DFT results

[PBE] N3Nb2Si [No. 164]: density = 7.215 g/cm³, mean distance to the nearest neighbour = 2.072 Å, lattice constant a = 2.860 Å, lattice constant c = 16.63 Å, mean distance from the Si site to its 6 nearest neighbours = 1.940 Å
[PBEsol] CoNdO3 [No. 221]: density = 8.147 g/cm³, mean distance to the nearest neighbour = 2.010 Å, lattice constant a = 3.713 Å, mean distance from the Co site to its 6 nearest neighbours = 1.857 Å; vs measured: a = 3.77 Å (cubic); CoNdO3 (perovskite, Pnma): density 7.738 g/cm³ (from unit-cell volume)
[PBE] In3AlSb3As [Pmmm]: density = 6.357 g/cm³, mean distance to the nearest neighbour = 2.872 Å, lattice constant a = 4.052 Å, lattice constant b = 5.885 Å, lattice constant c = 8.891 Å, mean distance from the Sb site to its 6 nearest neighbours = 3.031 Å
[PBE] LaSSbZn [No. 129]: density = 5.789 g/cm³, mean distance to the nearest neighbour = 2.809 Å, lattice constant a = 4.645 Å, lattice constant c = 9.521 Å, mean distance from the S site to its 4 nearest neighbours = 2.804 Å
[r2SCAN] Mo2NbSi8Ti [No. 6]: density = 5.479 g/cm³, mean distance to the nearest neighbour = 2.535 Å, lattice constant a = 6.752 Å, lattice constant b = 3.802 Å, lattice constant c = 6.792 Å, β of the conventional cell = 104.3 °
[PBEsol] InAgS [Pmmm], at 15 GPa: density = 7.225 g/cm³, mean distance to the nearest neighbour = 2.448 Å, mean distance from the S site to its 4 nearest neighbours = 2.383 Å
[r2SCAN] AgAuSn [No. 160]: density = 11.34 g/cm³, mean distance to the nearest neighbour = 2.849 Å, lattice constant a = 3.291 Å, lattice constant c = 19.84 Å, mean distance from the Sn site to its 12 nearest neighbours = 3.120 Å
[PBEsol] ordered In0.5Al0.5P0.75As0.25 [No. 38]: density = 4.009 g/cm³, mean distance to the nearest neighbour = 2.434 Å, lattice constant a = 4.037 Å, lattice constant b = 8.102 Å, lattice constant c = 11.43 Å, mean distance from the In site to its 4 nearest neighbours = 2.550 Å
[PBEsol] SeTa3Te2 [No. 187]: density = 12.70 g/cm³, mean distance to the nearest neighbour = 2.743 Å, lattice constant a = 3.292 Å, lattice constant c = 12.21 Å, mean distance from the Ta site to its first shell of neighbours = 2.743 Å
[r²SCAN+rVV10] zincblende PbS: density = 5.600 g/cm³, mean distance to the nearest neighbour = 2.846 Å, lattice constant a = 6.572 Å, shortest distance from Pb to another atom = 2.846 Å; vs measured: PbS (cubic, Fm-3m): density 7.61 g/cm³
[PBEsol] InPS2 [No. 187]: density = 4.456 g/cm³, mean distance to the nearest neighbour = 2.507 Å, lattice constant a = 3.247 Å, lattice constant c = 8.567 Å, mean distance from the P site to its 6 nearest neighbours = 2.432 Å
[PBEsol] ordered PbHf0.5Ti0.5O3 [No. 123]: density = 9.448 g/cm³, mean distance to the nearest neighbour = 2.145 Å, lattice constant a = 5.662 Å, lattice constant c = 4.039 Å, mean distance from the Ti site to its 6 nearest neighbours = 1.970 Å
[PBEsol] CoPdRuSi6 [No. 156]: density = 5.616 g/cm³, mean distance to the nearest neighbour = 2.345 Å, lattice constant a = 3.811 Å, lattice constant c = 10.22 Å, mean distance from the Pd site to its 8 nearest neighbours = 2.494 Å
[PBEsol] Li2BiNbO6 [R3]: density = 6.193 g/cm³, mean distance to the nearest neighbour = 1.967 Å, lattice constant a = 5.223 Å, lattice constant c = 14.02 Å, mean distance from the Bi site to its 6 nearest neighbours = 2.119 Å
[LDA] AsB2GaN2 [No. 156]: density = 5.309 g/cm³, mean distance to the nearest neighbour = 1.651 Å, lattice constant a = 3.057 Å, lattice constant c = 7.509 Å, mean distance from the As site to its 3 nearest neighbours = 1.954 Å
[PBEsol] AlCo3FePd3 [No. 115]: density = 9.525 g/cm³, mean distance to the nearest neighbour = 2.575 Å, lattice constant a = 3.737 Å, lattice constant c = 7.227 Å, mean distance from the Co site to its 12 nearest neighbours = 2.605 Å
[r²SCAN+D3(BJ)] TeCl2 [P42/mnm]: density = 2.817 g/cm³, mean distance to the nearest neighbour = 2.629 Å, lattice constant c = 3.719 Å, mean distance from the Cl site to its 2 nearest neighbours = 2.629 Å
[PBEsol] ordered AlP0.5As0.5 [No. 156]: density = 3.070 g/cm³, mean distance to the nearest neighbour = 2.395 Å, lattice constant a = 3.940 Å, lattice constant c = 19.30 Å, mean distance from the Al site to its 4 nearest neighbours = 2.413 Å
[PBEsol] ordered Ti0.75Hf0.25Si [No. 47]: density = 6.070 g/cm³, mean distance to the nearest neighbour = 2.630 Å, lattice constant a = 3.682 Å, lattice constant b = 4.236 Å, lattice constant c = 7.620 Å, mean distance from the Hf site to its 12 nearest neighbours = 2.793 Å
[r2SCAN] Si8TaTi2Zr [No. 38]: density = 5.492 g/cm³, mean distance to the nearest neighbour = 2.513 Å, lattice constant a = 7.192 Å, lattice constant b = 3.565 Å, lattice constant c = 13.97 Å, mean distance from the Ta site to its 10 nearest neighbours = 2.741 Å
[PBE] Ba3TaSn2O9 [P4/mmm]: density = 7.194 g/cm³, mean distance to the nearest neighbour = 2.238 Å, lattice constant a = 4.197 Å, lattice constant c = 12.77 Å, mean distance from the Sn site to its 6 nearest neighbours = 2.137 Å
[PBE] C2TaV [No. 166]: density = 10.44 g/cm³, mean distance to the nearest neighbour = 2.150 Å, lattice constant a = 3.078 Å, lattice constant c = 14.88 Å, mean distance from the V site to its 6 nearest neighbours = 2.133 Å
[PBE] GaIn2P3 [No. 9]: density = 4.444 g/cm³, mean distance to the nearest neighbour = 2.447 Å, lattice constant a = 12.29 Å, lattice constant b = 7.096 Å, lattice constant c = 7.858 Å, β of the conventional cell = 121.2 °
[PBEsol] N8Pb3Si3 [No. 174]: density = 7.071 g/cm³, mean distance to the nearest neighbour = 1.853 Å, lattice constant a = 8.339 Å, lattice constant c = 3.189 Å, mean distance from the Pb site to its 4 nearest neighbours = 2.139 Å